Simulation summary

We ran r²SCAN on Ag at the Σ = 5 (210)[001] symmetric tilt grain boundary in bcc W (sitting substitutionally on W positions, solute excess counted as 1.11 solute atoms per nm²) and found that its shortest Ag-W contact is 2.90 Å, its Bader partial charge on the Ag solute is -0.39 e and its grain boundary expansion relative to the clean boundary, measured along the boundary normal is 0.01 Å.